First-principles data

Compound  Method  Remark  hcp-hollow energy minus fcc-hollow energy [eV]
Rh adatom on Rh(1 ML)/Ir(111), pseudomorphic  r²SCAN+rVV10  functionals disagree on its spin; the added element's arrangement is assumed  -0.050
lone Ti ad-atom on Ru(0001)  r²SCAN+rVV10  the program warned about an electronic state  -0.386
lone W ad-atom on Au(111)  r²SCAN+rVV10  -  0.036